Relaxed structures from a DFT study of the reaction O-H* + Sn(OMe)4 → O-Sn(OMe)3* + MeOH (first ligand exchange) on α-cristobalite SiO2(101) with 4.9 single silanols per nm²

They can include metastable forms, forms that only their symmetry keeps from distorting, and reference structures, such as a clean host or a free molecule. Many lattices were held, and may come from another functional. Learned potentials proposed many of the starting structures, and made any amorphous part.

A slab (3 C, 24 H, 67 O, 32 Si and 1 Sn atoms), relaxed in r2SCAN+rVV10 with the first 40 atoms held:
127
Lattice="12.8567 0 0 -2.0524 12.6918 0 0 0 27.5" pbc="T T F"
H 7.08 2.814 6
H 3.353 5.987 6
H -0.375 9.16 6
H 8.755 12.333 6
H 1.73 0.184 6.474
H 10.859 3.357 6.474
H 7.132 6.53 6.474
H 3.405 9.703 6.474
O 5.86 1.102 7.332
O 2.133 4.275 7.332
O 11.262 7.448 7.332
O 7.535 10.621 7.332
Si 6.589 2.542 7.355
Si 2.862 5.715 7.355
Si -0.866 8.888 7.355
Si 8.264 12.061 7.355
Si 2.254 0.295 7.843
O 9.267 0.518 7.773
Si 11.383 3.467 7.843
O 5.539 3.691 7.773
Si 7.656 6.64 7.843
O 1.812 6.864 7.773
Si 3.929 9.813 7.843
O 10.941 10.037 7.773
O 0 2.816 7.898
O 9.129 5.989 7.898
O 5.402 9.162 7.898
O 1.675 12.335 7.898
Si 5.232 0.017 8.345
O 2.383 1.84 8.29
Si 1.505 3.19 8.345
O 11.512 5.013 8.29
Si 10.634 6.363 8.345
O 7.785 8.186 8.29
Si 6.907 9.536 8.345
O 4.058 11.358 8.29
O 7.806 2.577 8.414
O 4.078 5.75 8.414
O 0.351 8.923 8.414
O 9.481 12.096 8.414
Si 1.648 8.065 8.849
Si 10.78 11.238 8.849
Si 9.108 1.72 8.851
O 10.408 2.677 8.865
Si 5.377 4.892 8.855
O 6.681 5.847 8.865
O 2.955 9.018 8.867
O -0.773 12.193 8.865
O 5.248 0.665 9.826
O 1.542 3.84 9.818
O 10.642 6.998 9.829
O 6.933 10.156 9.836
O 1.425 7.48 10.337
O 10.575 10.656 10.339
O 8.945 1.129 10.35
O 5.179 4.322 10.353
O 0.116 2.149 11.22
O 1.804 11.645 11.222
Si 4.588 0.394 11.271
Si 0.885 3.574 11.261
O 9.219 5.343 11.285
Si 10.005 6.76 11.292
O 5.51 8.473 11.278
Si 6.31 9.877 11.293
O -0.145 4.768 11.603
O 5.279 11.083 11.646
O 3.575 1.581 11.664
O 8.995 7.968 11.652
Si 9.46 1.354 11.871
Si 5.679 4.504 11.885
Si 1.947 7.655 11.858
Si -1.74 10.853 11.853
O 3.415 7.01 12.022
O -0.276 10.199 12.015
O 10.925 0.737 12.131
O 7.15 3.868 12.081
O -1.593 12.419 12.225
O 9.547 2.915 12.25
O 5.802 6.061 12.3
O 2.104 9.216 12.258
Si 1.256 10.595 12.342
O 5.788 0.41 12.374
Si 12.482 1.101 12.363
O 2.046 3.595 12.383
Si 8.681 4.276 12.385
O 11.189 6.767 12.393
Si 4.936 7.422 12.383
O 7.465 9.925 12.419
Si 5.076 12.282 12.694
O 8.405 0.555 12.822
Si 3.353 2.734 12.795
O 4.649 3.705 12.841
Si -0.362 5.889 12.755
O 0.918 6.88 12.837
Si 8.817 9.102 12.804
O 10.077 10.111 12.838
O -0.132 1.776 13.827
O 1.436 11.274 13.783
O 8.796 4.89 13.88
O 5.139 8.045 13.861
H 0.781 1.746 14.155
O 2.99 2.104 14.236
H 9.682 5.082 14.215
O -0.688 5.171 14.178
O 4.746 11.609 14.189
H -0.37 4.269 14.302
O 8.692 8.473 14.287
H 4.49 8.635 14.302
H 7.967 7.861 14.445
H 5.25 10.821 14.443
H 6.433 1.739 14.561
H 3.663 1.543 14.701
Sn 2.676 11.379 15.291
O 4.879 0.66 15.449
O 3.677 9.661 15.478
C 6.059 1.458 15.551
H 2.164 8.282 15.941
H 6.856 0.95 16.1
H 5.79 2.371 16.089
H -0.215 12.058 16.155
C 3.115 8.649 16.338
H 3.834 7.827 16.366
O 1.514 11.091 16.849
C 0.439 12.008 17.036
H 2.851 0.326 17.266
H 2.954 9.031 17.347
H -0.152 11.646 17.881

A slab (3 C, 24 H, 67 O, 32 Si and 1 Sn atoms), relaxed in r2SCAN+rVV10 with the first 40 atoms held:
127
Lattice="12.8567 0 0 -2.0524 12.6918 0 0 0 27.5" pbc="T T F"
H 7.08 2.814 6
H 3.353 5.987 6
H -0.375 9.16 6
H 8.755 12.333 6
H 1.73 0.184 6.474
H 10.859 3.357 6.474
H 7.132 6.53 6.474
H 3.405 9.703 6.474
O 5.86 1.102 7.332
O 2.133 4.275 7.332
O 11.262 7.448 7.332
O 7.535 10.621 7.332
Si 6.589 2.542 7.355
Si 2.862 5.715 7.355
Si -0.866 8.888 7.355
Si 8.264 12.061 7.355
Si 2.254 0.295 7.843
O 9.267 0.518 7.773
Si 11.383 3.467 7.843
O 5.539 3.691 7.773
Si 7.656 6.64 7.843
O 1.812 6.864 7.773
Si 3.929 9.813 7.843
O 10.941 10.037 7.773
O 0 2.816 7.898
O 9.129 5.989 7.898
O 5.402 9.162 7.898
O 1.675 12.335 7.898
Si 5.232 0.017 8.345
O 2.383 1.84 8.29
Si 1.505 3.19 8.345
O 11.512 5.013 8.29
Si 10.634 6.363 8.345
O 7.785 8.186 8.29
Si 6.907 9.536 8.345
O 4.058 11.358 8.29
O 7.806 2.577 8.414
O 4.078 5.75 8.414
O 0.351 8.923 8.414
O 9.481 12.096 8.414
Si 9.108 1.72 8.854
O 10.408 2.677 8.866
Si 5.378 4.891 8.852
O 6.68 5.849 8.865
Si 1.651 8.065 8.853
O 2.954 9.021 8.866
Si 10.78 11.237 8.853
O -0.774 12.193 8.866
O 5.223 0.677 9.818
O 1.525 3.839 9.818
O 10.662 7.005 9.823
O 6.916 10.182 9.826
O 5.197 4.305 10.347
O 1.458 7.48 10.347
O 10.577 10.656 10.347
O 8.937 1.144 10.358
O 0.09 2.164 11.244
O 9.198 5.345 11.235
O 5.476 8.516 11.248
Si 4.559 0.44 11.268
Si 0.857 3.593 11.26
Si 9.988 6.761 11.262
Si 6.266 9.927 11.276
O 1.757 11.698 11.251
O 3.55 1.64 11.644
O -0.175 4.794 11.584
O 8.969 7.969 11.593
O 5.243 11.128 11.642
Si 9.424 1.365 11.89
Si 5.671 4.524 11.881
Si 1.938 7.693 11.88
Si 11.083 10.854 11.875
O 7.143 3.911 12.141
O 3.409 7.073 12.12
O -0.303 10.231 12.08
O 10.891 0.759 12.164
O 5.799 6.092 12.239
O 9.525 2.93 12.267
O 2.069 9.257 12.252
O -1.653 12.42 12.252
O 5.769 0.485 12.351
Si 12.449 1.118 12.387
O 2.015 3.642 12.383
Si 8.687 4.306 12.376
O 11.143 6.78 12.396
Si 4.952 7.46 12.372
O 7.435 9.958 12.394
Si 1.236 10.641 12.38
Si -0.389 5.913 12.74
Si 8.754 9.087 12.747
Si 5.02 12.31 12.714
O 8.364 0.576 12.837
Si 3.327 2.78 12.788
O 4.624 3.754 12.841
O 0.884 6.907 12.83
O 10.032 10.075 12.835
O -0.148 1.79 13.849
O 8.912 4.991 13.84
O 5.155 8.121 13.844
O 1.452 11.304 13.816
H 0.77 1.765 14.166
O 2.959 2.149 14.224
H 9.822 4.957 14.172
O -0.738 5.186 14.156
H 6.06 8.137 14.185
O 8.403 8.363 14.163
O 4.628 11.669 14.183
H -0.335 4.327 14.327
H 8.76 7.479 14.31
H 4.929 10.791 14.483
H 6.37 1.806 14.563
H 3.647 1.643 14.736
Sn 2.56 11.54 15.419
O 4.81 0.816 15.539
C 6.033 1.554 15.574
H 2.933 8.231 15.725
H -0.525 11.868 15.738
O 3.806 10.111 15.946
H 6.828 1.006 16.087
H 5.839 2.482 16.118
C 3.279 8.907 16.515
C -0.008 12.045 16.691
H 2.238 0.429 16.791
O 1.186 11.28 16.799
H 4.095 8.422 17.057
H 2.459 9.111 17.209
H -0.672 11.739 17.504

A slab (3 C, 24 H, 67 O, 32 Si and 1 Sn atoms), relaxed in r2SCAN+rVV10 with the first 40 atoms held:
127
Lattice="12.8567 0 0 -2.0524 12.6918 0 0 0 27.5" pbc="T T F"
H 7.08 2.814 6
H 3.353 5.987 6
H -0.375 9.16 6
H 8.755 12.333 6
H 1.73 0.184 6.474
H 10.859 3.357 6.474
H 7.132 6.53 6.474
H 3.405 9.703 6.474
O 5.86 1.102 7.332
O 2.133 4.275 7.332
O 11.262 7.448 7.332
O 7.535 10.621 7.332
Si 6.589 2.542 7.355
Si 2.862 5.715 7.355
Si -0.866 8.888 7.355
Si 8.264 12.061 7.355
Si 2.254 0.295 7.843
O 9.267 0.518 7.773
Si 11.383 3.467 7.843
O 5.539 3.691 7.773
Si 7.656 6.64 7.843
O 1.812 6.864 7.773
Si 3.929 9.813 7.843
O 10.941 10.037 7.773
O 0 2.816 7.898
O 9.129 5.989 7.898
O 5.402 9.162 7.898
O 1.675 12.335 7.898
Si 5.232 0.017 8.345
O 2.383 1.84 8.29
Si 1.505 3.19 8.345
O 11.512 5.013 8.29
Si 10.634 6.363 8.345
O 7.785 8.186 8.29
Si 6.907 9.536 8.345
O 4.058 11.358 8.29
O 7.806 2.577 8.414
O 4.078 5.75 8.414
O 0.351 8.923 8.414
O 9.481 12.096 8.414
Si 9.108 1.719 8.854
O 10.408 2.677 8.866
Si 5.378 4.891 8.853
O 6.68 5.849 8.865
Si 1.651 8.065 8.853
O 2.954 9.021 8.865
Si 10.78 11.237 8.852
O -0.774 12.193 8.866
O 5.223 0.68 9.817
O 1.522 3.839 9.818
O 10.66 7.005 9.824
O 6.915 10.182 9.826
O 5.197 4.303 10.347
O 1.464 7.481 10.349
O 10.57 10.656 10.344
O 8.939 1.141 10.359
O 0.087 2.168 11.249
O 9.198 5.346 11.238
O 1.757 11.699 11.242
Si 4.557 0.441 11.266
Si 0.855 3.595 11.261
Si 9.987 6.762 11.263
O 5.479 8.516 11.254
Si 6.266 9.928 11.277
O 3.546 1.639 11.644
O -0.175 4.799 11.586
O 8.968 7.971 11.593
O 5.241 11.128 11.642
Si 9.424 1.361 11.891
Si 5.672 4.521 11.881
Si 1.942 7.698 11.883
Si 11.082 10.854 11.87
O 7.144 3.909 12.142
O 3.412 7.079 12.131
O -0.304 10.228 12.064
O 10.89 0.756 12.169
O 5.799 6.09 12.237
O -1.651 12.42 12.246
O 9.525 2.927 12.264
O 2.069 9.263 12.251
O 5.766 0.486 12.35
Si 12.449 1.116 12.39
O 2.017 3.647 12.38
Si 8.688 4.303 12.377
O 11.142 6.783 12.397
Si 4.958 7.46 12.379
O 7.437 9.963 12.393
Si 1.232 10.643 12.37
Si -0.389 5.919 12.74
Si 8.755 9.091 12.746
Si 5.016 12.309 12.715
O 8.36 0.574 12.838
Si 3.325 2.782 12.787
O 4.626 3.75 12.841
O 0.885 6.913 12.83
O 10.035 10.076 12.834
O 8.916 4.985 13.842
O 1.431 11.315 13.805
O -0.144 1.78 13.854
O 5.176 8.114 13.852
H 0.778 1.762 14.163
O 2.949 2.155 14.223
H 9.828 4.952 14.169
O -0.739 5.196 14.158
H 6.088 8.133 14.176
O 8.401 8.369 14.163
O 4.618 11.662 14.181
H -0.316 4.349 14.344
H 8.773 7.493 14.32
H 4.918 10.779 14.464
H 6.344 1.813 14.567
H 3.633 1.647 14.739
Sn 2.53 11.542 15.414
O 4.789 0.816 15.544
C 6.012 1.553 15.578
H -0.537 11.891 15.694
O 3.745 10.079 15.906
H 6.809 0.999 16.081
H 5.823 2.477 16.13
H 2.237 8.651 16.25
H 3.922 8.131 16.458
C 3.222 8.954 16.619
C -0.05 12.036 16.667
H 2.183 0.417 16.813
O 1.147 11.276 16.783
H -0.737 11.694 17.447
H 3.142 9.17 17.688

A slab (3 C, 24 H, 67 O, 32 Si and 1 Sn atoms), relaxed in r2SCAN+rVV10 with the first 40 atoms held:
127
Lattice="12.8567 0 0 -2.0524 12.6918 0 0 0 27.5" pbc="T T F"
H 7.08 2.814 6
H 3.353 5.987 6
H -0.375 9.16 6
H 8.755 12.333 6
H 1.73 0.184 6.474
H 10.859 3.357 6.474
H 7.132 6.53 6.474
H 3.405 9.703 6.474
O 5.86 1.102 7.332
O 2.133 4.275 7.332
O 11.262 7.448 7.332
O 7.535 10.621 7.332
Si 6.589 2.542 7.355
Si 2.862 5.715 7.355
Si -0.866 8.888 7.355
Si 8.264 12.061 7.355
Si 2.254 0.294 7.843
O 9.266 0.518 7.774
Si 11.383 3.467 7.843
O 5.539 3.691 7.774
Si 7.656 6.64 7.843
O 1.812 6.864 7.774
Si 3.929 9.813 7.843
O 10.942 10.037 7.774
O 0 2.816 7.898
O 9.129 5.989 7.898
O 5.402 9.162 7.898
O 1.675 12.335 7.898
Si 5.232 0.017 8.345
O 2.383 1.84 8.29
Si 1.505 3.19 8.345
O 11.512 5.013 8.29
Si 10.634 6.363 8.345
O 7.785 8.186 8.29
Si 6.907 9.536 8.345
O 4.058 11.358 8.29
O 7.806 2.577 8.414
O 4.078 5.75 8.414
O 0.351 8.923 8.414
O 9.48 12.096 8.414
Si 1.648 8.065 8.849
Si 10.781 11.238 8.85
Si 9.109 1.72 8.851
O 10.408 2.677 8.867
Si 5.377 4.892 8.855
O 6.68 5.848 8.866
O 2.954 9.019 8.868
O -0.773 12.193 8.866
O 5.245 0.662 9.827
O 1.542 3.844 9.816
O 10.641 7.002 9.828
O 6.931 10.158 9.836
O 1.426 7.478 10.337
O 10.579 10.657 10.34
O 8.947 1.13 10.35
O 5.182 4.316 10.352
O 0.116 2.156 11.223
Si 4.589 0.406 11.277
Si 0.883 3.583 11.26
O 9.211 5.354 11.284
Si 10.001 6.769 11.29
O 5.496 8.489 11.284
Si 6.304 9.888 11.293
O 1.801 11.658 11.251
O -0.149 4.776 11.601
O 8.995 7.98 11.65
O 5.28 11.102 11.644
O 3.577 1.597 11.66
Si 9.464 1.362 11.87
Si 5.682 4.507 11.883
Si 1.947 7.655 11.858
Si -1.741 10.859 11.856
O 3.415 7.009 12.027
O -0.277 10.203 12.029
O 10.927 0.744 12.134
O 7.151 3.87 12.088
O 9.553 2.925 12.241
O -1.591 12.425 12.223
O 5.809 6.067 12.28
O 2.105 9.217 12.252
O 5.792 0.431 12.376
Si 12.484 1.107 12.365
O 2.044 3.61 12.382
Si 8.682 4.282 12.383
O 11.184 6.775 12.391
Si 4.937 7.422 12.382
O 7.459 9.934 12.42
Si 1.256 10.593 12.357
Si 5.077 12.3 12.693
O 8.408 0.571 12.826
Si 3.351 2.748 12.793
O 4.648 3.719 12.845
Si -0.366 5.897 12.753
O 0.915 6.886 12.838
Si 8.812 9.112 12.803
O 10.071 10.122 12.84
O -0.128 1.777 13.83
O 1.436 11.242 13.812
O 8.805 4.894 13.88
O 5.15 8.022 13.867
H 0.787 1.753 14.153
O 2.983 2.113 14.23
H 9.693 5.088 14.207
O -0.699 5.18 14.175
O 4.747 11.633 14.189
H -0.363 4.286 14.309
O 8.684 8.482 14.285
H 4.521 8.636 14.305
H 7.952 7.876 14.44
H 5.259 10.855 14.46
H 3.649 1.536 14.686
H 6.547 1.633 14.724
Sn 2.694 11.359 15.302
O 4.844 0.646 15.437
O 3.757 9.677 15.491
C 6.006 1.444 15.657
H 5.669 2.404 16.058
H 2.332 8.315 16.214
H -0.198 11.936 16.263
H 6.689 0.985 16.378
H 4.049 7.881 16.415
C 3.326 8.698 16.456
O 1.587 11.028 16.89
C 0.488 11.906 17.12
H 2.871 0.235 17.342
H 3.305 9.121 17.462
H -0.061 11.52 17.984

A slab (3 C, 24 H, 67 O, 32 Si and 1 Sn atoms), relaxed in r2SCAN+rVV10 with the first 40 atoms held:
127
Lattice="12.8567 0 0 -2.0524 12.6918 0 0 0 27.5" pbc="T T F"
H 7.08 2.814 6
H 3.353 5.987 6
H -0.375 9.16 6
H 8.755 12.333 6
H 1.73 0.184 6.474
H 10.859 3.357 6.474
H 7.132 6.53 6.474
H 3.405 9.703 6.474
O 5.86 1.102 7.332
O 2.133 4.275 7.332
O 11.262 7.448 7.332
O 7.535 10.621 7.332
Si 6.589 2.542 7.355
Si 2.862 5.715 7.355
Si -0.866 8.888 7.355
Si 8.264 12.061 7.355
Si 2.254 0.294 7.843
O 9.266 0.518 7.774
Si 11.383 3.467 7.843
O 5.539 3.691 7.774
Si 7.656 6.64 7.843
O 1.812 6.864 7.774
Si 3.929 9.813 7.843
O 10.942 10.037 7.774
O 0 2.816 7.898
O 9.129 5.989 7.898
O 5.402 9.162 7.898
O 1.675 12.335 7.898
Si 5.232 0.017 8.345
O 2.383 1.84 8.29
Si 1.505 3.19 8.345
O 11.512 5.013 8.29
Si 10.634 6.363 8.345
O 7.785 8.186 8.29
Si 6.907 9.536 8.345
O 4.058 11.358 8.29
O 7.806 2.577 8.414
O 4.078 5.75 8.414
O 0.351 8.923 8.414
O 9.48 12.096 8.414
Si 1.648 8.064 8.849
Si 9.107 1.718 8.857
O 10.408 2.676 8.866
Si 5.377 4.893 8.857
O 6.681 5.847 8.866
O 2.952 9.02 8.868
Si 10.782 11.24 8.85
O -0.772 12.195 8.866
O 5.232 0.652 9.83
O 1.532 3.86 9.806
O 10.629 6.997 9.832
O 6.962 10.164 9.825
O 1.419 7.489 10.341
O 10.607 10.663 10.348
O 8.932 1.136 10.357
O 5.176 4.34 10.364
O 0.083 2.186 11.206
Si 0.849 3.614 11.239
Si 4.607 0.458 11.302
O 9.188 5.372 11.311
Si 9.981 6.786 11.295
O 5.454 8.545 11.259
Si 6.284 9.938 11.263
O 1.779 11.725 11.353
O 5.279 11.175 11.534
O 3.596 1.664 11.641
O -0.184 4.809 11.564
O 8.982 8.008 11.638
Si 9.417 1.359 11.891
Si 5.653 4.548 11.901
Si 1.928 7.667 11.865
Si 11.091 10.898 11.876
O 3.403 7.043 12.036
O 10.898 0.77 12.146
O 7.115 3.909 12.128
O -0.301 10.257 12.131
O -1.622 12.467 12.226
O 9.501 2.927 12.253
O 5.781 6.112 12.296
O 2.062 9.233 12.265
O 5.809 0.475 12.386
Si 12.45 1.15 12.36
O 2.009 3.658 12.358
Si 8.656 4.297 12.407
O 11.165 6.803 12.398
Si 4.925 7.477 12.364
O 7.42 9.948 12.41
Si 1.247 10.618 12.395
Si -0.391 5.908 12.74
Si 5.057 12.255 12.716
Si 3.314 2.799 12.775
O 0.895 6.891 12.839
Si 8.777 9.138 12.791
O 10.03 10.159 12.838
O 8.385 0.554 12.852
O 4.601 3.782 12.865
O -0.15 1.842 13.814
O 8.797 4.9 13.906
O 5.128 8.105 13.852
O 1.527 11.245 13.894
H 5.023 9.06 13.951
H 0.772 1.829 14.124
O -0.714 5.16 14.148
O 4.775 11.414 14.074
O 2.894 2.138 14.188
H -0.42 4.245 14.243
H 9.688 5.103 14.218
O 8.657 8.498 14.27
H 7.914 7.908 14.431
H 1.299 10.657 14.644
H 3.546 1.558 14.657
H 6.488 2.012 14.809
O 4.821 0.892 15.44
Sn 3.516 11.761 15.547
C 5.774 1.956 15.639
H 5.209 2.89 15.669
O 2.285 10.334 16.105
H 8.38 0.29 16.305
H 6.61 11.23 16.295
H 6.31 1.829 16.584
C 6.14 12.049 16.851
O 4.75 11.817 17.072
H 1.798 8.809 17.36
C 2.475 9.666 17.358
H 3.502 9.313 17.475
H 6.614 12.124 17.833
H 2.229 10.323 18.197
